First-principles data

Compound, Space group, Case, Method, Result, lab value
(10-10)-oriented AgScSe2 surface, "P-3m1, trigonal", 10.0 Å slab, MVS, electron affinity χ 4.6 eV, -
(11-20)-oriented CuSiAsS surface, "R3m, rhombohedral", 7.5 Å slab, GGA-PBEsol, ionization potential 5.2 eV, -
delta-Al3Pd2, -, "Ta replacing Al (Ta_Al) (6-fold site), site fraction 1/27", r²SCAN, cell length a 4.238 Å; unit cell dimension c 5.158 Å; average distance from the dopant site to its 6 nearest neighbors 2.611 Å; volume change per atom 0.897 %, -
(001)-oriented pyroxene-type GaBiO3 surface, -, 19.8 Å slab, HSE, computed minimum vertical band gap 3.048 eV, -
LiRhGa2, Fm-3m, "Ir substituting for Rh, 1 in 8", LDA, ΔE_sub 0.3 eV, -
AgKF6, "R-3m, rhombohedral", "Cd replacing Ag (Cd_Ag), site fraction 1/4", PBEsol+SOC, net μ_spin per cell 3.001 Bohr magnetons; maximum local spin moment 0.358 Bohr magnetons; largest single-atom μ_orb (magnitude) 0.038 Bohr magnetons, -
L12 Pd3Fe, -, -, GGA-PBEsol, D(E) averaged from about 0.4 eV below to about 0.4 eV above EF 1.046 states/eV per atom; spin polarization ratio near the Fermi energy -51.50 %; maximum local spin moment 3.298 Bohr magnetons, "ordered moment 3 μB (for Fe, atomically ordered, neutron diffraction)"
Y2CF2, P-3m1, "(11-20) surface, 5.4 Å film", HSE, E_surf 1.7 J/m², -